DFT results

At the DFT (r2SCAN) level, Y2O3 in Pbcn shows a d_max from Y to its first coordination shell of 2.388 Å.

At the DFT (r2SCAN) level, orthorhombic Mo2YLaN6 in Amm2, orthorhombic (biaxial ε∥ = -2.25%, (010) plane) shows a d_max from Y to its first coordination shell of 2.467 Å and a strain component in the direction normal to (010) of 1.879 %.

According to DFT (r2SCAN), Y6In2GaP3 in C2/m (+1% biaxial strain in the (010) plane) has a d_max from Y to its first coordination shell of 3.216 Å and a strain component in the direction normal to (010) of -0.661 %.

At the DFT (r2SCAN) level, β-yttrium pyrosilicate in C2/m, monoclinic (biaxial ε∥ = +2%, (001) plane) shows a d_max from Y to its first coordination shell of 2.351 Å and a strain component in the direction normal to (001) of -2.282 %.

According to hybrid DFT (HSE06), YP5 in P21/m (+1.6% uniaxial strain along [010]) has a d_max from Y to its first coordination shell of 3.030 Å and a mean transverse strain ε_trans of -0.375 %.

At the DFT (r2SCAN) level, orthorhombic YAlO3 (yttrium orthoaluminate) in Pnma, orthorhombic (biaxial ε∥ = -2.4%, (001) plane) shows a d_max from Y to its first coordination shell of 2.557 Å and a strain component in the direction normal to (001) of 1.711 %.

According to DFT (r2SCAN), orthorhombic InScY2N4 in Cmmm, orthorhombic (4 GPa) has a d_max from Y to its first coordination shell of 2.363 Å and a volume change of -2.128 %.